First-principles data

Within r2SCAN meta-GGA, phosphorus incorporated on the nitrogen sublattice in CFLaN2 in Cmcm, orthorhombic (1/20 substitution) (remark: doubtful: the cell isn't fully relaxed) is found to have a ΔE_sub of 3.11 eV.

Within HISS+SOC, the (11-20) surface of In4AlN3P2 in R3m (7.3 Å film) is found to have a theoretical band-gap energy of 1.69 eV.

Ni5PdPt2 in R3m, rhombohedral was studied in AM05, where its N(E) within ~0.4 eV of EF equals 1.496 states/eV per atom, its spin polarization around the Fermi energy equals -58.86 % and its maximum spin magnetic moment on a single atom equals 0.748 μB.

O4SeTe in C2221, orthorhombic was studied in GGA-PBEsol, where its enthalpy of formation equals -0.90 eV per atom.

Within SOGGA, the (11-20) surface of Pt2NiAgAl6 in P3m1 (8.4 Å film) is found to have a WF of 4.73 eV.

Within BEEF-vdW, a neutral Y vacancy in Mg3Y3AgZn2 in P31m (27-atom cell) is found to have a N(E) within ~0.4 eV of EF of 0.865 states/eV per atom.

Within r2SCAN+D3(BJ), ordered InSe0.25S1.75 in Cm, monoclinic is found to have an atomic volume of 23.1 Å^3/atom.

Ag4Al5 (0 0 1) in P-1, triclinic (film 13.5 angstroms in thickness) was studied in HSE06 hybrid DFT (remark: doubtful), where its N(E) within ~0.2 eV of EF equals 0.272 states/eV per atom.